Calculated properties

Crystal; Method; Remark; n-type barrier height [eV]; p-type barrier height [eV]
PdBi2/AlP(001) Schottky contact; r2SCAN with HSE06 band edges; this method failed its lab check; 0.74; 1.51